First-principles data

elemental silicon (Si), In_Si–Va_Si center, charge -2, spin 1/2, about C2h symmetry, nucleus: In with 6 Si at 2.81 to 2.83 Å, part of the defect, 2.83 Å from the atom with the most spin by DFT-HSE06 (remark: the isotropic part lacks core polarization) -> ¹¹⁵In HFC tensor principal value closest to zero -328 MHz, ¹¹⁵In A-tensor principal component (middle in magnitude) -342 MHz, largest-magnitude principal value of the ¹¹⁵In hyperfine tensor -350 MHz
SiH3 adsorbed on TiN(111), with a full layer of NH in the places of the next N, coverage 1.08 per nm², intact by r²SCAN+rVV10 (remark: an idealized termination) -> min. d(Si–N), adsorbate Si to surface N 1.74 angstrom, largest change in d(Si–H) from the free to the adsorbed molecule 0.013 angstrom
amorphous In-Ga-Zn oxide (In:Ga:Zn = 10:1:1), 6 Ga atoms, defect-free, quenched sample 4 by DFT-r2SCAN (remark: not checked against measurements; a learned potential made the glass) -> initial-state σ(ΔEB) of Ga 1s across atoms 0.17 eV, minimum initial-state Ga 1s binding energy shift relative to the mean -0.19 eV, largest positive deviation of the initial-state Ga 1s core-electron binding energy (CEBE) from its mean over the atoms 0.31 eV
amorphous InZnO_x (In/Zn = 1/2), Zn atom (bonded to 4 O; 2.23 Å from the defect) at an O vacancy (charge +2; the missing O was bonded to 1 In and 3 Zn; nearest metals Zn at 2.0 Å, Zn at 2.2 Å, In at 2.4 Å, Zn at 2.7 Å and Zn at 3.3 Å) by DFT-r2SCAN (remark: such values missed their lab check; a learned potential made the glass; includes a lasting rearrangement of the glass) -> zinc-67 quadrupolar coupling C_Q 29.9 MHz, EFG asymmetry parameter η 0.88
Sn-substituted rutile TiO2 (1 Sn_Ti per 8-f.u. cell), (110) film clamped to the lattice of SnO2, space group Cm, the ideal rutile cell's axes a ≤ b by PBEsol on r²SCAN+rVV10 geometries (remark: not checked against measurements) -> a-axis Born effective charge averaged over the O atoms -2.74 e, ⟨Z*bb⟩ of O -2.74 e, mean O Born charge Z* parallel to the c axis -3.05 e
boron–scandium neutral-atom pair in isolation, lowest electronic state found, classical scattering by the repulsive part of the potential, Sc striking B at rest, by laboratory energy by scalar-relativistic r²SCAN (remark: not checked against measurements) -> Sn at 516 eV 303 eV Å², Sn at 1548 eV 495 eV Å², Sn at 5159 eV 668 eV Å², Sn at 15476 eV 770 eV Å²
bare (110) face of molybdenum, reaction TaCl5 → TaCl4* + Cl* at a full inhibitor layer of butanethiol (bound by BuSH → C4H9S* + ½ H2; 5.9 per nm²), less one molecule per cell,, 1.54 nm² cell, gas at 10 Pa by transition-state theory on optB88-vdW//r²SCAN+rVV10 (remark: not checked against measurements; from a constrained structure, not a true saddle; its electronic state is in doubt; the adsorbed precursor is ionized, so this holds only at about one per cell; the product can fall back, so it assumes a further step that takes 1 s; the top may be a constrained point on the way into the layer; with estimated vibrations) -> log10(net TOF / s⁻¹) at 250 °C, without competing reactions -13.3, log10(net TOF / s⁻¹) at 400 °C, without competing reactions -13.4, log10(net TOF / s⁻¹) at 550 °C, without competing reactions -13.5
zinc-blende SiC (3C, F-43m) containing 7.6×10²⁰ P atoms/cm³ in place of 1.56% of the Si atoms, periodic array of neutral dopants, at the undoped r2SCAN lattice, no spin-orbit coupling by HSE06 on r²SCAN geometries (remark: not checked against measurements) -> penetration of the Fermi level into the conduction band 0.429 eV